DFT results

regular Si-O bond in the interfacial region of orthorhombic Hf₀.₅Zr₀.₅O₂(100) on amorphous SiO₂, 0.6 Å into the amorphous SiO2 from interface 1, total charge 0, reaction: Si-O + HCl → Si-Cl + H-O by RPBE (remark: one path at one site in one model; not checked against measurements) -> energy change from the isolated neutral site and gaseous HCl to the initial state 0.39 eV, saddle-point energy relative to the neutral site and HCl at infinite separation 3.32 eV, final-state energy, EFS, with the bare neutral site and HCl in the gas phase as the energy zero 1.56 eV